Calculated properties

Co3(BO3)2 in P21212
functional: r2SCAN+U
mean Co Bader volume: 9.5 Å^3
mean B Bader volume: 1.4 Å^3
mean O Bader volume: 12.3 Å^3

monoclinic RhV2Te6 in #12
functional: r2SCAN+rVV10
mean Rh Bader volume: 17.5 Å^3
mean V Bader volume: 11.2 Å^3
mean Te Bader volume: 31.7 Å^3